Computed values

With r2SCAN, we obtain for Al-doped Σ3 (111)[1-10] symmetric tilt grain boundary of fcc Ir (one solute atom per 0.77 nm²) (remark: this method missed its lab check) a min E_seg vs. substitutional solute in bulk Ir (E_seg < 0: segregation favored) of -0.15 eV.